DFT results

Q: What does LDA give for YAu2Al (Fm-3m)?
A: The electronic DOS in a window of about ±0.2 eV centered on the Fermi energy is 0.412 states/eV per atom and the average vF is 7.947 10⁵ m/s.

Task: estimate the r2SCAN result for InGa2As2Sb (P3m1).
Answer: softest optical mode frequency at q = 0 (negative if unstable) 36.66 cm-1, lattice thermal conductivity (κxx + κyy + κzz)/3 at 300 K 10.81 W/m-K, κL (⊥ c, 300 K) 12.10 W/m-K, κL along the c axis at 300 K 8.239 W/m-K and direction-averaged lattice contribution to the thermal conductivity at 300 K with every element isotopically pure 10.92 W/m-K

Q: What does PBEsol give for Hf3TiRh2 (P4mm) (-0.75% biaxial strain in the (001) plane)?
A: The volume is 17 Å³ per atom.

Q: What does HSE06+D3 give for Ca3At2I4 (P-1)?
A: The calculated Eg is 4.5 eV.

Task: estimate the PET-MAD-S 1.6 (machine-learned potential) result for Zn2GaPN4 (I-4) (+2% biaxial strain parallel to (001)) (remark: without LO-TO splitting).
Answer: highest optical phonon frequency at Γ 852 cm-1

Task: estimate the PET-OMAD-S (machine-learned potential) result for ordered InP0.5As0.5 (P-4m2).
Answer: shear modulus (VRH average) 27.65 GPa, Young's modulus (Voigt–Reuss–Hill average) 71.62 GPa, second-order elastic constant C11 102.1 GPa, second-order elastic constant C12 26.18 GPa, second-order elastic constant C13 46.44 GPa and second-order elastic constant C33 81.72 GPa

Task: estimate the PBEsol result for MoRhCu4 (F-43m).
Answer: volume 12 Å³ per atom

Q: What does r²SCAN+SOC give for NbWSi2C4 (P3m1)?
A: The electronic DOS in a window of about ±0.2 eV centered on the Fermi energy is 0.333 states/eV per atom.

Task: estimate the GAM result for LuAl (Pm-3m).
Answer: bulk modulus B 87 GPa

Task: estimate the r2SCAN result for Pb2Ge3 (Imma).
Answer: ρ_calc 6.998 g/cm3, avg. NN distance rNN 2.614 Å, lattice parameter a 4.271 Å, unit-cell parameter b 4.396 Å, c lattice constant 31.97 Å and average Pb-site bond length (4 nearest neighbors) 2.794 Å

Task: estimate the HSE03+SOC result for FrYO2 (P63/mmc).
Answer: calculated lowest direct bandgap 4.046 eV

Q: What does LDA give for BaSrPdPtH8 (Cm) (remark: doubtful: it includes the strain energy of another functional's geometry)?
A: The ΔHf is -0.6 eV atom⁻¹.

Task: estimate the MACE-MPA-0 (machine-learned potential) result for HfZrRu2Sb2 (P-4m2) (+1.2% [110] uniaxial strain).
Answer: strain-induced change in total energy 1.685 meV atom⁻¹ and σ_uniaxial (tensile > 0) 2.147 GPa

Task: estimate the PBEsol result for ordered Ba0.5Sr0.5 (P63/mmc).
Answer: ΔHf 0.0 eV atom⁻¹

Q: What does SevenNet-0 (machine-learned potential) give for Ta2V3 (Fmmm) (at 4 GPa)?
A: The volume is 15 Å³ per atom.

Q: What does PET-MAD-S 1.6 (machine-learned potential) give for PbHg2MgTe2S2 (C2)?
A: The shear modulus (VRH average) is 9.54 GPa, the Young's modulus (Voigt–Reuss–Hill average) is 26.17 GPa, the Γ-point frequency of the computational cell's topmost phonon branch is 323.8 cm-1, the Voigt-Reuss-Hill Poisson ratio ν_VRH is 0.372, the longitudinal wave velocity of the polycrystalline aggregate is 2.718 km s⁻¹ and the transverse acoustic velocity vT in polycrystalline form is 1.228 km s⁻¹.